Calculated properties

When hexagonal KZnAs(11-20) surface [P6_3/mmc] (half a layer of KZnAs termination above KZnAs, from the bulk band edges) is calculated with r²SCAN+rVV10, the electron affinity (EA) is 2.85 eV.

When monoclinic Pb3(PO4)2(100) surface [C2/c] (half a layer of Pb termination above O, from the bulk band edges) is calculated with hybrid DFT (HSE06), the electron affinity (EA) is 1.49 eV.

When monoclinic RbMnF4·H2O(10-1) surface [C2/c] (H termination above HO, from the bulk band edges) is calculated with r²SCAN+U, the electron affinity (EA) is 4.33 eV.

We ran hybrid DFT (HSE06) on the (01-15) surface of Sr3Nb2O8 [R-3m] (ending in O over 2 O, from the bulk band edges) and found that its electron affinity (EA) is 1.59 eV.

When the (10-14) surface of CaFe2O(BO3)2 [R32] (ending in O over Fe, from the bulk band edges) is calculated with r²SCAN+U, the electron affinity (EA) is 3.94 eV.

We ran hybrid DFT (HSE06) on monoclinic Ba2SiTe2S2(10-4) surface [P2_1/m] (Ba0.5Te0.5 (out of Ba2SiTe2S2) termination above half a layer of Ba2SiTe2S2, Ba1.5SiTe1.5S2 (out of Ba2SiTe2S2) and Ba2SiTe2S2, from the bulk band edges) and found that its electron affinity (EA) is 1.49 eV.

When the (101) surface of BaCrF4 [I4/mcm] (ending in half a plane of Cr over F, from the bulk band edges) is calculated with r²SCAN+U, the electron affinity (EA) is 1.46 eV.

We ran DFT (r2SCAN) on the (001) surface of Ag3MgF6 [P21/c] (ending in F over Ag, from the bulk band edges) and found that its electron affinity (EA) is 6.92 eV.

We ran hybrid DFT (HSE06) on rhombohedral CuCoO3(0001) surface [R-3] (Cu termination above 3 O, from the bulk band edges) and found that its electron affinity (EA) is 4.67 eV.

We ran DFT (r2SCAN) on the (110) surface of Ga2SbP [I-42d] (ending in Ga over SbP, from the bulk band edges) and found that its electron affinity (EA) is 3.74 eV.

When tetragonal LuTaO4(101) surface [I4_1/a] (O termination above Lu, from the bulk band edges) is calculated with hybrid DFT (HSE06), the electron affinity (EA) is 0.66 eV.

When orthorhombic MgB4O7(210) surface [Cmcm] (BO (out of B3O6) termination above BO, B2O5 (out of B3O6) and Mg, from the bulk band edges) is calculated with hybrid DFT (HSE06), the electron affinity (EA) is -0.91 eV.

When rhombohedral Te(02-21) surface [R-3] (Te termination above Te, from the bulk band edges) is calculated with r²SCAN+rVV10, the electron affinity (EA) is 4.44 eV. Experimentally, Te (P3121) has an electron affinity of 4.6 eV.

When monoclinic Cs3NpO4(OH)2·3H2O(100) surface [C2/c] (half a layer of CsO termination above H, from the bulk band edges) is calculated with DFT (r2SCAN), the electron affinity (EA) is 3.26 eV.

We ran DFT (r2SCAN) on triclinic SmBO3(001) surface [P-1] (2 O termination above Sm, from the bulk band edges) (remark: 4f levels left out) and found that its electron affinity (EA) is 0.70 eV.

When wurtzite-stannite Cu2MnSiS4(010) surface (2 S termination above 2 Cu, from the bulk band edges) is calculated with hybrid DFT (HSE06), the electron affinity (EA) is 3.06 eV.